First-principles data

1. C15H13AgN8O3 (space group P-1, no. 2): r2SCAN+rVV10 heat of formation 0.02 eV per atom
2. CaAgSbTe3 (space group P2_1/m, no. 11): r2SCAN+rVV10 electron band mass 0.28 m0
3. Sn4AsSe7 (space group Cm, no. 8): r2SCAN+rVV10 4p-projected electron count per Se site in the occupied bands 4.4, EF-referenced center of mass of the occupied Se 4p partial DOS -3.16 eV
4. Cs3Sr(BO3)2 (space group P-3m1, no. 164): r2SCAN color coordinate L* 26, redness (a*) -2, b* value -5, CIE 1976 a,b chroma 5
5. intermetallic YAgAuZn (space group F-43m, no. 216): r2SCAN 4d-projected electron count per Y site in the occupied bands 2.6, EF-referenced center of mass of the occupied Y 4d partial DOS -2.46 eV, 4d-projected electron count per Ag site in the occupied bands 9.8, EF-referenced center of mass of the occupied Ag 4d partial DOS -4.74 eV, 5d-projected electron count per Au site in the occupied bands 9.6, EF-referenced center of mass of the occupied Au 5d partial DOS -4.79 eV
6. intermetallic Zr6CoRh5 (space group Immm, no. 71): r2SCAN electric field gradient Vzz at Co 0.16 ×10²¹ V/m², asymmetry parameter of the electric field gradient at Co 0.96, absolute value of the nuclear quadrupole coupling constant of cobalt 1.60 MHz, Co NQR frequency ν_NQR (highest line) 0.310 MHz
7. nickel platinum oxide Ni2Pt3O8 (space group C2/m, no. 12): r2SCAN+U shifted to the HSE06 gap refractive index n at 3° from [100] (λ = 589 nm) 2.48, n (E ∥ b, λ = 589 nm) 2.69, refractive index at 589 nm approximately along c* 2.72
8. TaNb6Mo2 (space group C2/m): r2SCAN absolute value of the nuclear quadrupole coupling constant of molybdenum 0.635 MHz, Mo NQR frequency ν_NQR (highest line) 0.179 MHz